Calculated properties

| Formula | Symmetry | Method | Formation energy [eV/atom] |
|---|---|---|---|
| LiInCo4Se8 | F-43m | PET-OMat-S (machine-learned potential) | -0.4 |